{"formula": "Li4O6SnTi", "sg": "C2", "xc": "HSE06 hybrid DFT", "calculated direct gap E_g^dir [eV]": 5.11, "calculated E_gap with SO coupling [eV]": 4.95, "calculated smallest direct gap including spin–orbit coupling (SOC) [eV]": 5.10}
{"formula": "Sc4GeN3", "sg": "P63/mmc", "xc": "r2SCAN meta-GGA", "width of the hyperbolic frequency range [eV]": 0.00, "mean imaginary part of the interband dielectric function from 800 to 2500 nm": 25}
{"formula": "AsMnRu2", "sg": "Fm-3m", "xc": "r2SCAN meta-GGA", "modulus of rigidity [GPa]": 93.9, "Young's modulus [GPa]": 247, "lateral contraction ratio ν": 0.32, "mass density [g/cc]": 10.2, "bulk modulus [GPa]": 224, "universal anisotropy index A^U": 0.00}
{"formula": "CeCs3La2Te6", "sg": "C2/m", "xc": "r²SCAN+rVV10", "Ce-projected spin moment magnitude from a calculation with spin-orbit coupling [μB]": 1.03, "total spin moment M_spin with spin–orbit coupling (SOC) [μB per formula unit]": 0.99}
{"formula": "Tl2Mn2SnS6", "sg": "C2/m", "xc": "r2SCAN meta-GGA", "mean Bader basin volume V_Bader of Tl [Å3]": 30.0, "mean Bader basin volume V_Bader of Mn [Å3]": 10.3, "mean Bader basin volume V_Bader of Sn [Å3]": 14.4, "mean Bader basin volume V_Bader of S [Å3]": 26.3}
{"formula": "BrCsI2Mn", "sg": "I4cm", "xc": "r²SCAN+U+rVV10", "m_e* in the ab plane [m_0]": 0.52, "conduction-band effective mass along c [m_0]": 0.50}
{"formula": "GaIr2", "sg": "C2/m", "xc": "r2SCAN meta-GGA", "R at λ = 450 nm [%]": 54, "R at λ = 550 nm [%]": 61, "R at λ = 633 nm [%]": 61, "R at λ = 650 nm [%]": 61}
{"formula": "Sc2Ti2BiSb", "sg": "I4mm", "xc": "r2SCAN meta-GGA", "principal component of the electric field gradient at the titanium site [×10²¹ V/m²]": -3.33, "quadrupole asymmetry parameter for titanium": 0.25, "Ti NQCC (absolute value) [MHz]": 19.9, "highest zero-field quadrupole resonance frequency of the Ti nuclei [MHz]": 4.23, "principal component of the electric field gradient at the bismuth site [×10²¹ V/m²]": 5.56, "quadrupole asymmetry parameter for bismuth": 0.52}